Calculated properties

Compound; Space group; Functional; G-modulus [GPa]; E-modulus [GPa]
Ni(ClO3)2; P21/c, monoclinic; r²SCAN+U; 16; 40
CaFeB4; Pbam; r²SCAN; 184; 414